* LiTaIrAl (space group F-43m, no. 216): r2SCAN formation energy per atom -0.8 eV/atom
* In2AlNSb2 (space group P3m1, no. 156), pressure: 4 GPa: r2SCAN ρλ product along [001] 83.78 10⁻¹⁶ Ω m²